Calculated properties

Formula  Space group  System  Functional  Result
Y2GeCl2  -  sheet  DFT-HSE06  ionization energy 4.53 eV
Cr3N  #182  (11-20) surface, slab thickness = 11.5 Å  DFT-HSE06  work function 3.56 eV